First-principles data

third intermediate in the aqueous cleavage of the Si-N bond of SiF2-NH in the ring SiF2NH(SiH2NH)3 (a cluster model of silicon nitride) by water, 3 further explicit waters, in pure water, associative path; at this point: adduct / B3LYP-D4/C-PCM / Si–N_LG distance (LG: leaving group) 1.859 Å / new Si–O bond length 1.661 Å / angle between the newly formed bond and the leaving-group bond 114 degrees
amorphous In-Ga-Zn oxide (In:Ga:Zn = 1:3:6), O atom (bonded to 1 In, 1 Ga and 1 Zn; 3.30 Å from the defect) at an O vacancy holding one H (charge +1; as H on metal; the missing O was bonded to 4 Zn; nearest metals Zn at 1.8 Å, Zn at 2.1 Å, Zn at 2.7 Å, Zn at 2.8 Å and Ga at 3.5 Å) / r2SCAN (remark: not checked against measurements; a learned potential made the glass; without the cell's charged background, about 0.2 eV higher per unit of positive charge; with the core hole its sign may differ) / ΔEB(O 1s, initial state) with respect to the pristine-film O average 0.34 eV / change in the atom's initial-state O 1s binding energy on introducing the defect 0.30 eV
reaction Ni(Cp)* → Ni(cyclo[CCHCHCHCH])* + H* on Al/Ni-terminated NiAl(110) precovered with 3.2 I per nm², 0.94 nm² surface supercell / harmonic transition-state theory on rev-vdW-DF2 (remark: this method missed its lab check on clean surfaces' barriers; an adsorbate's ring lies on the surface, and has nearly left its metal; the barrier may be too high, as the path starts above the reactants' lowest state) / log10 of the reverse rate constant in s⁻¹ at 300 °C, per site at unit coverages 4.3
Ca-doped rock-salt BaO (1 Ca replacing Ba in 16 formula units), R3m, cell relaxed at zero pressure, pseudocubic frame with a ≤ b ≤ c / LDA (remark: not checked against measurements; the cell is polar, so this may be a frozen ferroelectric's response; includes local shifts around the defects) / ionic polarisation (point-charge model, formal valences) 7.0 μC cm⁻²
Al3Sc [Pm-3m, cubic], L12-ordered, fully relaxed [210] tensile test / r2SCAN / stiffness of the softest long-wavelength acoustic mode at a tensile strain of 15% 9.2 GPa
monoclinic ZrO2, O-site Cl paired with O-site N (ClO–NO), charge +1, spin 1/2, on the O site with 3 Zr at a mean 2.09 Å and the O site with 3 Zr at a mean 2.09 Å, about C1 symmetry, nucleus: Zr with 5 O at 2.05 to 2.19 Å, 1 N at 2.23 Å and 1 Cl at 2.45 Å, 2.23 Å from the atom with the most spin / PBEsol on HSE06 geometries (remark: this charge is never the stable one; the isotropic part is numerically unsure by about 3 MHz; the isotropic part lacks core polarization) / a_iso(⁹¹Zr) 8.09 MHz
extra Rh atom in low-density amorphous SiO2, q = 0, ensemble mean over amorphous models, lowest-energy site in each / r2SCAN (remark: the glass is a bond-switching model) / QTAIM charge of Rh -0.01 e / M_tot 1 μ_B
reaction Ir(EtCp)(chd)* → Ir(chd)* + (EtCp)* on Ir(111) precovered with 5.6 NH per nm², 1.61 nm² cell, chd: 1,3-cyclohexadiene / harmonic transition-state theory on optB88-vdW//rev-vdW-DF2 (remark: the same calculation in rev-vdW-DF2 missed its lab check on clean surfaces' barriers; counts from the reactant's rearranged layer; the top may be too high, as its layer is in a higher form than the reactant's; the search may have missed a lower arrangement of the layer; the path may rise further; only an estimate, as no saddle converged; may be too fast, as any rise to the separated fragments isn't counted) / log10(sr) at 300 °C, with sr the reactive sticking coefficient without blocking by the layer -8.8
amorphous indium zinc oxide with an atomic In:Zn ratio of 2:1, Zn atom (bonded to 4 O; 2.37 Å from the defect) at interstitial H (charge -1; as a hydroxyl; nearest metals Zn at 2.4 Å, Zn at 2.7 Å, Zn at 2.7 Å, In at 2.8 Å and In at 2.9 Å) / LAK on r2SCAN geometries (remark: such values missed their lab check; a learned potential made the glass; it may ionize in a larger cell; metals trap two of the electrons, and in HSE06 such forms are almost never as stable as charge +1; includes a lasting rearrangement of the glass) / ⁶⁷Zn quadrupolar coupling constant C_Q -23.2 MHz
zircon-type HfSiO4, O-site F paired with Hf-site Y (FO–YHf), most favourable atomic arrangement for each defect charge / HSEsol (remark: not checked against measurements) / trace of the relaxation volume tensor for q = +1, EF at the VBM 9.3 Å^3 / defect relaxation volume in charge state +1 at EF = E_CBM 12.9 Å^3
molybdenum (211) surface, bare before adsorption, with 2.1 × 10¹⁴ S atoms/cm² adsorbed, surface unit cell of 0.97 nm² / r2SCAN+rVV10 (remark: from a provisional projection; r2SCAN+rVV10's magnetism here may be an artefact) / mean ICOHP in the starting surface of the molybdenum–molybdenum back bonds that remain intact, surface Mo subsequently bonded to 1 added S -2.32 eV / back-bond strength as mean ICOHP after modification, intact Mo–Mo bonds of surface Mo bonded to 1 added S -2.21 eV
Al2SbAs [P-4m2, tetragonal], Al-site Mn (MnAl), ordered phase of the alloy / r2SCAN+rVV10 with HSE06 band edges (remark: this method missed its lab check on levels) / E_ZPL (electron capture, initial charge 0) 0.75 eV / reorganization energy for electron capture by the q = 0 defect 0.16 eV / mean phonon energy of the q → q − 1 electron-capture transition with q = 0 35 meV / lower bound on the HR factor for electron capture at charge 0 4.5 / classical activation energy for non-radiative electron capture by a centre of charge 0 0.57 eV / full width at half maximum of the emission band at room temperature for electron capture at charge 0 0.23 eV
(0001)-oriented ruthenium with 4.0 × 10¹⁴ fluorine atoms/cm² added to its bare surface, recoil ejection of F from the surface, F knocked outward at 0° to the surface normal, starting 0.01 Å below the highest atom, 3 F-Ru bonds to the substrate, 0.76 nm² supercell at 0 K / r2SCAN molecular dynamics (remark: not checked against measurements) / outward E_kin of F after escape (estimate for 6.102 eV recoil) 1.92 eV
Si(110) surface with all other sites capped by H, band of the symmetric Si-Cl stretch of Cl bonded to Si (one mode per cell) at the reacting site after the step SiHCl3(g) → SiHCl2* + Cl* (at two bonded surface atoms (bare Ge and bare Ge)), 1.3 nm² supercell / PBEsol (remark: not checked against measurements; the product may have lower forms; rough, from few k-points) / in-plane infrared intensity Ix + Iy per cell 2.3 km/mol
HfZrO4 [Pc, monoclinic], Hf-site Mn (MnHf), polar orthorhombic phase, Hf and Zr in alternate (001) planes, charge -1, spin 2, about C1 symmetry, nucleus: O with 1 Mn at 1.97 Å, 1 Hf at 2.07 Å and 1 Zr at 2.20 Å, 1.97 Å from the atom with the most spin / PBEsol on HSE06 geometries / Fermi contact hyperfine coupling a_iso of ¹⁷O -0.83 MHz / electron–nuclear dipolar coupling constant T for ¹⁷O (A∥ = A_iso + 2T) 1.69 MHz / net unpaired spin inside the atomic Voronoi polyhedron 0.016 electrons
aqueous cleavage of the Si-C bond of SiF3-CH2F (a cluster model of a low-k film, as made or after a plasma) by OH⁻, associative attack at 1 molar etchant, with 3 more water molecules included explicitly / ωB97M-V/SMD//B3LYP-D4 (remark: this method missed its lab check) / contribution of the gas-phase electronic energy to Δ‡G at T = 25 °C 166.2 kJ/mol / solvation contribution to the Gibbs free energy of activation (implicit solvent, 25 °C) -22.8 kJ/mol / contribution of the zero-point energy change to the free energy of activation at 25 °C -11.6 kJ/mol / ΔH‡_thermal (25 °C, excl. ZPE) -3.4 kJ/mol / −TΔS‡ at 25 °C 8.0 kJ/mol
α-cristobalite SiO2(101) surface with 4.9 single silanol groups per nm², band of the antisymmetric C-H stretch of CH3 bonded to O (4 modes per cell) at the reacting site after the step O-Hf(OMe)3* + H2O → O-Hf(OH)(OMe)2* + MeOH (earlier: Hf(OMe)4 monomer binds at O-H and loses OMe as MeOH), 1.6 nm² supercell / rev-vdW-DF2 (remark: not checked against measurements; the product may have lower forms) / absolute IR intensity A per cell (E-field perpendicular to the surface) 25 km/mol
an extra Nb atom in amorphous TiB2, relaxed from the largest voids, mean over sites / PBEsol on r2SCAN geometries (remark: not checked against measurements; a learned potential made the glass; the glass settled further at some sites; an estimate, as the glass settled further at some sites) / incorporation energy with respect to bulk Nb -1.35 eV
a-ZnSnO3, reaction Zn-O + H2O → Zn-OH + H-O of one molecule with one Zn-O bond, for one 1.99 Å Zn–O linkage taken as typical, its attacked Zn having 4 bonds to O and its outgoing O bridging 4 Zn at 90°, 109° and 113° to the linkage / PBE0-D3(BJ) on r2SCAN+rVV10 geometries (remark: not checked against measurements; a learned potential made the glass; other bonds change too; the search is unsure in glasses with a metal; the energy may include a settling of the glass) / E(pre-reaction complex) − E(empty glass) − E(free molecule) -0.27 eV
3C-SiC, Si-site Mg (MgSi), 3C polytype, charge 0, spin 1, about C3v symmetry, nucleus: Si with 4 C at 1.84 to 1.89 Å, 1.84 Å from the atom with the most spin, mean of 3 alike / HSE06 (remark: the isotropic part lacks core polarization) / Si-29 contact hyperfine constant 11.7 MHz / b(²⁹Si) (A∥ = a + 2b) 0.21 MHz
β-Si3N4(0001) with NH2 at 6.0 × 10¹⁴ cm⁻² and NH at 6.0 × 10¹⁴ cm⁻², reaction N-H* + BMe3 → N-BMe2* + CH4 (first ligand exchange), 1.50 nm² surface cell / r2SCAN+rVV10 (remark: not checked against measurements) / energy change on reactant adsorption (adsorbed minus separated) -0.85 eV / reaction energy with reactants and products at infinite separation -1.40 eV / net energy change for adsorption plus surface reaction, starting from separated reactants and excluding product desorption -1.53 eV / desorption energy of the gas-phase product 0.13 eV
the reaction NH3* + F* → NH2* + HF* on Rh(111) precovered with 11.9 F per nm², 1.01 nm² cell / RPBE//rev-vdW-DF2 (remark: the barrier may be too high, as the path starts above the reactants' lowest state; the saddle has no imaginary mode on a rigid slab) / ETS − EIS, with the reactants adsorbed separately as the initial state 1.37 eV
alpha-Al2O3, O-site C paired with Al-site Hf (CO–HfAl), charge 0, spin 1/2, about C1 symmetry, nucleus: O with 3 Al at 1.84 to 1.99 Å and 1 Hf at 2.06 Å, 4.05 Å from the atom with the most spin / r2SCAN on HSE06 geometries / electric quadrupole interaction constant eQV_zz/h of O-17 2.17 MHz / net unpaired spin inside the atomic Voronoi polyhedron 0.027 electrons
5-layer stack of InSe in AbbA CaaC AbbA BccB CaaC stacking, stacking written from the bottom layer up, anion sites capitalized / optB86b-vdW (remark: not checked against measurements) / absolute VBM position (referenced to the vacuum above) -5.570 eV / EC − E_vac,top -4.968 eV
surface reaction SiH3CH3* → SiH2CH3* + H* on silicon-terminated NiSi2(111) precovered with 7.8 CO/nm², 1.15 nm² surface supercell / r2SCAN+rVV10//rev-vdW-DF2 (remark: the same calculation in rev-vdW-DF2 missed its lab check on clean surfaces' barriers; the layer has a lower arrangement that the search missed; the surface itself rearranges; the layer is metastable; it binds differently on the clean surface) / ΔETS relative to the clean surface (gas-phase reference for both) -0.27 eV
amorphous indium zinc oxide with an atomic In:Zn ratio of 1:1, O atom (bonded to 4 In; 3.40 Å from the defect) at interstitial H (charge +1; as a hydroxyl; nearest metals In at 2.6 Å, In at 2.7 Å, In at 2.7 Å, In at 2.8 Å and In at 2.9 Å) / LAK on r2SCAN geometries (remark: such values missed their lab check; a learned potential made the glass) / oxygen-17 quadrupolar coupling C_Q 2.72 MHz
isolated Na adatom on Au(111) / transition-state theory on PBEsol with r2SCAN+rVV10's prefactor (remark: the same calculation in r2SCAN+rVV10 missed its lab check on barriers; only a scale, as the barrier is under 3 kT) / surface-diffusion hop rate per path, lowest-barrier direction, 25 °C 6.1e+11 s⁻¹ / surface-diffusion hop rate per path, lowest-barrier direction, 100 °C 7.3e+11 s⁻¹ / surface-diffusion hop rate per path, lowest-barrier direction, 250 °C 8.9e+11 s⁻¹ / surface-diffusion hop rate per path, lowest-barrier direction, 400 °C 9.9e+11 s⁻¹
diamond (C), Al at a substitutional site paired with S at a substitutional site (AlC–SC), charge 0, spin 1/2, about Cs symmetry, nucleus: C with 4 C at 1.52 to 1.57 Å, 2.48 Å from the atom with the most spin, mean of 2 alike / PBEsol on HSE06 geometries / isotropic HFCC for ¹³C 36.3 MHz / anisotropic ¹³C HFC A_aniso (A∥ = A_iso + 2A_aniso) 0.81 MHz / net unpaired spin inside the atomic Voronoi polyhedron 0.014 electrons
attack of H3PO4(aq) that breaks the Si–N bond of Si(NH2)3-NH2 (a cluster representing silicon nitride), etchant 1 mol dm⁻³, 1 additional explicit solvent water, associative mechanism / r2SCAN-D4/SMD//B3LYP-D4 (remark: this method missed its lab check) / Gibbs free energy of association of the separated reactants into the reactant complex at 25 °C -36.6 kJ/mol / G_rel of the Si–O bond-forming, H-transfer transition state TS1 (25 °C, zero at separated reactants) -13.0 kJ/mol / ΔGIM relative to the sum of the isolated reactants (adduct intermediate, T = 25 °C) -100.3 kJ/mol / ΔG(isolated reactants → transition state 2) for cleavage of the Si–N bond at 25 °C -56.9 kJ/mol / G(product complex) − G(separated reactants) at 25 °C -142.7 kJ/mol
ceria (CeO2) [Fm-3m, cubic], Pt in an interstitial position (Pt_i) / G₀W₀@r2SCAN + r2SCAN relaxation energies (remark: a lower state may be missing; spin-orbit coupling matters here, and is left out; less sure for a partly filled d or f shell; r2SCAN misplaces the host's 4f levels; an unsure finite-size correction; the host's gap may be too narrow; not converged with the cell's size; not checked against measurements) / (6+/4+) level relative to the valence band maximum 0.17 eV
monoclinic HfO2, O-site C paired with Hf-site Si (CO–SiHf), O sublattice position coordinated by 4 Hf atoms, mean separation 2.20 Å, total spin magnetization 0 μB (charge state +2), 1 μB (charge state +1), metastable state of the +2 defect / DD-r2SCAN (remark: it has rearranged away from the named sites; one charge is never the lowest (negative U)) / (2+/+) level relative to the valence band maximum 2.71 eV / (2+/+) level's depth below the conduction band minimum 3.87 eV
zincblende GaAs [F-43m, cubic], As-site Se paired with a missing Ga atom (SeAs–VGa), charge 0, spin 1, about Cs symmetry, nucleus: As with 4 Ga at 2.45 to 2.47 Å, 4.06 Å from the atom with the most spin, mean of 2 alike / r2SCAN on HSE06 geometries (remark: the ground state is unsure; the isotropic part lacks core polarization; in a test radical the isotropic part was over 25% off the all-electron value) / ⁷⁵As isotropic hyperfine coupling constant a_iso 9.93 MHz / b(⁷⁵As) (anisotropic hf term, A∥ = a + 2b) 8.64 MHz